ZnAlBS$_{4}$ [I$\bar{4}$, #82]; LDA; electron effective mass: 0.77 mₑ
sodium indium tin fluoride (NaInSnF$_{6}$) [P312, #149]; PBEsol; electron effective mass: 0.66 mₑ
magnesium cadmium zinc oxide (MgCdZn$_{5}$O$_{7}$) [R3m, #160]; SCAN+rVV10; electron effective mass: 0.19 mₑ
Fr$_{2}$CsHF$_{2}$ [C2/m, #12]; r2SCAN+D3(BJ)-ATM; electron effective mass: 0.42 mₑ
Na3HF2 [P-3m1]; MS0; electron effective mass: 0.56 mₑ
Rb2KNa3F6 [C2]; r2SCAN; electron effective mass: 0.55 mₑ
lutetium bismuth oxide (LuBiO$_{4}$) [C2/c, #15]; r2SCAN; electron effective mass: 0.29 mₑ
scandium gallium nitride (Sc$_{4}$Ga$_{3}$N$_{7}$) [R3m, #160]; HSE06; electron effective mass: 0.45 mₑ
cesium rubidium telluride (Cs$_{3}$RbTe$_{4}$) [Pm, #6]; PBEsol; electron effective mass: 0.92 mₑ
Mg$_{2}$Hg$_{2}$SSe$_{3}$ [P3m1, #156]; HSE06; electron effective mass: 0.11 mₑ
Ag$_{2}$SiS$_{3}$ [Cmc2$_{1}$, #36]; MS1; electron effective mass: 0.25 mₑ
Pb$_{3}$ZnS$_{2}$Se$_{2}$ [R3m, #160]; r2SCAN+SOC; electron effective mass: 0.32 mₑ
Sn$_{2}$TaSb$_{3}$O$_{12}$ [P1, #1]; PBEsol; electron effective mass: 0.49 mₑ
BiInSb$_{2}$S$_{6}$ [R3m, #160]; r2SCAN+D3(BJ); electron effective mass: 0.24 mₑ
lithium gold aluminum sulfide (LiAuAl$_{2}$S$_{4}$) [I$\bar{4}$, #82]; PBEsol; electron effective mass: 0.24 mₑ
Tl5Cl2Br3 [C2/m]; PBEsol (remark: doubtful); electron effective mass: 0.30 mₑ
calcium palladium oxide (CaPdO$_{3}$) [Cmcm, #63]; TASK; electron effective mass: 1.15 mₑ
cesium tin zinc telluride (Cs$_{2}$SnZn$_{2}$Te$_{4}$) [C2/m, #12]; HISS (remark: doubtful); electron effective mass: 0.29 mₑ
magnesium cadmium telluride (Mg$_{2}$Cd$_{5}$Te$_{7}$) [R3m, #160]; r2SCAN; electron effective mass: 0.12 mₑ
Ba2CaB2O6 [R-3m]; PBEsol; electron effective mass: 0.50 mₑ
Sc2AlGaW2O12 [P-3]; N12; electron effective mass: 1.54 mₑ
LuAgOSe [P4/nmm, #129]; r2SCAN; electron effective mass: 0.20 mₑ
CdZn$_{3}$Se$_{3}$Te [Pmm2, #25]; revTPSS; electron effective mass: 0.09 mₑ
sodium copper fluoride (NaCuF$_{2}$) [R$\bar{3}$m, #166]; PBEsol; electron effective mass: 1.09 mₑ
lithium lanthanum gallium oxide (Li$_{2}$LaGaO$_{4}$) [I$\bar{4}$2m, #121]; HSEsol; electron effective mass: 0.48 mₑ
Cd$_{4}$Zn$_{2}$STe$_{5}$ [P3m1, #156]; r2SCAN; electron effective mass: 0.13 mₑ
calcium zirconium oxide (Ca$_{2}$Zr$_{3}$O$_{8}$) [C2/m, #12]; r2SCAN; electron effective mass: 1.10 mₑ
K2CaCdSb2 [P-4m2]; r2SCAN+rVV10; electron effective mass: 0.14 mₑ
Ag3AuSe2 [R-3m]; r2SCAN; electron effective mass: 0.41 mₑ
CsRbK2Se2 [P4mm]; HSE06; electron effective mass: 0.29 mₑ
rubidium scandium telluride (RbScTe$_{2}$) [R$\bar{3}$m, #166]; LDA; electron effective mass: 0.52 mₑ
PbZn3TeS3 [Pm]; LDA; electron effective mass: 0.33 mₑ